DFT results

We ran PBEsol on an AlAg3(100) slab (space group Pmmn) (6.9 Å thin film) and found that its surface energy per unit area is 1.06 J m⁻².
We ran r²SCAN on the (11-20) surface of In2AlP2Sb (space group P-3m1) (3.8 Å film) and found that its surface energy per unit area is 0.41 J m⁻².